VMoB [Pnma]
functional: DFT-r2SCAN
plasma energy ħω_p: 3.49 eV
rms band velocity at the Fermi level: 3.98 ×10⁵ m/s
bulk resistivity × electron mean free path: 17.0 ×10⁻¹⁶ Ω m²
minimum plasma frequency: 2.99 eV
highest plasma frequency ω_p in any direction: 3.99 eV
resistivity scaling figure of merit ρλ for the best axis: 13.7 ×10⁻¹⁶ Ω m²

RbRh2BiSb [I4mm]
functional: r2SCAN+rVV10
E_form: -0.41 eV/atom

KLiMn(CO3)(PO4) [P2_1]
functional: r2SCAN+U
per-atom electron population of the occupied P(3p) states: 1.0
band center ε_3p − E_VBM of occupied P states: -5.30 eV
per-atom electron population of the occupied O(2p) states: 5.0
band center ε_2p − E_VBM of occupied O states: -3.13 eV

Nb2W3Mo2 [C2/m]
functional: DFT-r2SCAN
theoretical SOC-corrected band gap: 0.00 eV

C10H20O2 [P2_1]
functional: DFT-r2SCAN
non-SOC r2SCAN band gap: 6.14 eV

C10H18N2O7Zn [P-1]
functional: DFT-HSE06
theoretical band gap E_g: 4.81 eV

Mn3Sb5O9I3 [P-1]
functional: r2SCAN+U+rVV10
net spin moment: 0.00 μB/atom

Zr5MoZn4 [P4/mmm]
functional: DFT-r2SCAN
⟨V_Bader⟩(Zr): 16.5 Å3
⟨V_Bader⟩(Mo): 22.6 Å3
⟨V_Bader⟩(Zn): 20.0 Å3